First-principles data

| crystal | system | functional | remark | decadic logarithm of the rate per available site in 1/s, from the gas phase over the barrier, at 1 Torr and 100 °C | decadic logarithm of the rate per available site in 1/s, from the gas phase over the barrier, at 1 Torr and 200 °C | decadic logarithm of the rate per available site in 1/s, from the gas phase over the barrier, at 1 Torr and 300 °C | decadic logarithm of the rate per available site in 1/s, from the gas phase over the barrier, at 1 Torr and 400 °C |
|---|---|---|---|---|---|---|---|
| Si(100)-(2×1), with one H on each dimer atom | reaction Si-H* + HfCl4 → Si-Cl* + HfHCl3 (ligand's swap with surface hydrogen), 1.18 nm² cell | transition-state theory on RPBE//r²SCAN+rVV10 | not checked against measurements; the products lie above the transition state | -21.4 | -16.8 | -13.7 | -11.5 |